Calculated properties

* KrF₃ (space group P2₁/c): PET-MAD-S 1.6+D3(BJ) (machine-learned potential) (remark: without LO-TO splitting) highest optical phonon frequency at Γ 602 cm⁻¹